DFT results

With r2SCAN meta-GGA, we obtain for CoMoN2 (P63/mmc) a theoretical density of 7.96 g/cc, an energy relative to the most stable decomposition products of -24 meV/atom and a crystal binding energy relative to isolated atoms of 5.34 eV atom⁻¹. Calculations on tetragonal GdIr2Ge2 (P4/nmm, no. 129) with r2SCAN meta-GGA yield a theoretical density of 12.76 g/cc, an energy relative to the most stable decomposition products of -19 meV/atom, a crystal binding energy relative to isolated atoms of 6.03 eV atom⁻¹ and a density of states at the Fermi level of 0.47 per eV per atom. Calculations on monoclinic Fe2O3 (Cm, no. 8) with r2SCAN+U yield a theoretical density of 4.79 g/cc and an energy relative to the most stable decomposition products of 69 meV/atom. Experiment gives Fe2O3 (hematite, R-3c) a density of 5.27 g/cm³ (initial density before shock). With DFT (PBE), we obtain for rhombohedral RbCuO (R-3c, no. 167) a theoretical density of 3.88 g/cc, an energy relative to the most stable decomposition products of 113 meV/atom and a crystal binding energy relative to isolated atoms of 3.31 eV atom⁻¹. Calculations on cubic double perovskite La2CoMnO6 (Fm-3m, no. 225) with DFT (PBE) yield a theoretical density of 7.11 g/cc, an energy relative to the most stable decomposition products of 32 meV/atom, a crystal binding energy relative to isolated atoms of 6.03 eV atom⁻¹ and a density of states at the Fermi level of 0.25 per eV per atom. With r2SCAN+rVV10, we obtain for trigonal SrCdHf2S6 (P-31m, no. 162) a theoretical density of 5.05 g/cc, an energy relative to the most stable decomposition products of 49 meV/atom and a crystal binding energy relative to isolated atoms of 5.22 eV atom⁻¹. Calculations on chromatite (CaCrO4) with r2SCAN+U yield a theoretical density of 3.17 g/cc and an energy relative to the most stable decomposition products of -184 meV/atom. In experiments on CaCrO4 (I41/amd), the density is 3.12 g/cm³. With r2SCAN meta-GGA, we obtain for monoclinic Ba2Cu2ThS5 (C2/m, no. 12) a theoretical density of 5.49 g/cc, an energy relative to the most stable decomposition products of -49 meV/atom and a crystal binding energy relative to isolated atoms of 5.07 eV atom⁻¹. With r2SCAN meta-GGA, we obtain for Pd6As2Se11 (P1) a theoretical density of 5.79 g/cc and a crystal binding energy relative to isolated atoms of 3.35 eV atom⁻¹. Calculations on rhombohedral Cu3Be2F13 (R-3, no. 148) with r2SCAN meta-GGA yield a theoretical density of 3.57 g/cc, an energy relative to the most stable decomposition products of 18 meV/atom and a crystal binding energy relative to isolated atoms of 3.96 eV atom⁻¹. With DFT (PBE), we obtain for tetragonal KAgTe (I4/mmm, no. 139) a theoretical density of 3.19 g/cc, an energy relative to the most stable decomposition products of 99 meV/atom and a crystal binding energy relative to isolated atoms of 2.50 eV atom⁻¹. Calculations on KZnP3O9 (R3) with r2SCAN meta-GGA yield a theoretical density of 2.64 g/cc and a crystal binding energy relative to isolated atoms of 4.93 eV atom⁻¹. With r2SCAN meta-GGA, we obtain for hexagonal ThPd2In (P6_3/mmc, no. 194) a theoretical density of 10.84 g/cc, an energy relative to the most stable decomposition products of 5 meV/atom, a crystal binding energy relative to isolated atoms of 4.96 eV atom⁻¹ and a density of states at the Fermi level of 0.71 per eV per atom. Calculations on hexagonal Co3ZnSn2 (P6/mmm, no. 191) with r2SCAN meta-GGA yield a theoretical density of 8.02 g/cc, an energy relative to the most stable decomposition products of 103 meV/atom, a crystal binding energy relative to isolated atoms of 3.61 eV atom⁻¹ and a density of states at the Fermi level of 0.50 per eV per atom. Calculations on cubic MgTi2Sn (Fm-3m, no. 225) with r2SCAN meta-GGA yield a theoretical density of 5.37 g/cc, an energy relative to the most stable decomposition products of 249 meV/atom, a crystal binding energy relative to isolated atoms of 3.63 eV atom⁻¹ and a density of states at the Fermi level of 1.12 per eV per atom. With r2SCAN+rVV10, we obtain for monoclinic Pb7Cu2O8Br2 (Cm, no. 8) a theoretical density of 8.05 g/cc, an energy relative to the most stable decomposition products of 71 meV/atom and a crystal binding energy relative to isolated atoms of 4.03 eV atom⁻¹. With r2SCAN meta-GGA, we obtain for Rb2SrF4 (Cmce) a theoretical density of 3.61 g/cc and a crystal binding energy relative to isolated atoms of 4.37 eV atom⁻¹. With r2SCAN+U+rVV10, we obtain for hexagonal LiMnI3 (P6_322, no. 182) a theoretical density of 4.87 g/cc and an energy relative to the most stable decomposition products of 56 meV/atom. With r2SCAN meta-GGA, we obtain for hexagonal BaIr3As2 (P6/mmm, no. 191) a theoretical density of 12.86 g/cc, an energy relative to the most stable decomposition products of 224 meV/atom, a crystal binding energy relative to isolated atoms of 5.26 eV atom⁻¹ and a density of states at the Fermi level of 0.44 per eV per atom. With r2SCAN+U+rVV10, we obtain for KVMoCl6 (P1) a theoretical density of 2.67 g/cc. Calculations on monoclinic AuICl (C2/c, no. 15) with r2SCAN meta-GGA yield a theoretical density of 5.58 g/cc, an energy relative to the most stable decomposition products of 36 meV/atom and a crystal binding energy relative to isolated atoms of 2.21 eV atom⁻¹. With DFT (PBE), we obtain for tetragonal Co5H (I4/m, no. 87) a theoretical density of 8.71 g/cc, an energy relative to the most stable decomposition products of 40 meV/atom, a crystal binding energy relative to isolated atoms of 4.52 eV atom⁻¹ and a density of states at the Fermi level of 1.07 per eV per atom. Calculations on hexagonal HfIrPtSn (P6_3/mmc, no. 194) with r2SCAN meta-GGA yield a theoretical density of 15.70 g/cc, an energy relative to the most stable decomposition products of 143 meV/atom, a crystal binding energy relative to isolated atoms of 6.30 eV atom⁻¹ and a density of states at the Fermi level of 0.61 per eV per atom. Calculations on hexagonal CsRh3S4 (P6/mmm, no. 191) with r2SCAN+rVV10 yield a theoretical density of 4.86 g/cc, an energy relative to the most stable decomposition products of 146 meV/atom, a crystal binding energy relative to isolated atoms of 4.43 eV atom⁻¹ and a density of states at the Fermi level of 0.33 per eV per atom.